PdY8S3 (space group No. 186) was studied in r2SCAN+rVV10, where its avg. Bader vol. (Y) equals 24.4 Å^3, its avg. Bader vol. (Pd) equals 41.1 Å^3 and its avg. Bader vol. (S) equals 27.8 Å^3.